Calculated properties

Task: estimate the r²SCAN result for ordered ZrSe1.5S0.5 (P2_1, #4).
Answer: volume 22.8 Å³ per atom

Q: What does BLYP give for CuAl2-type Zr2Fe (101) (slab thickness = 6.3 Å) (remark: doubtful: it includes the strain energy of another functional's geometry)?
A: The surface energy is 1.52 J/m².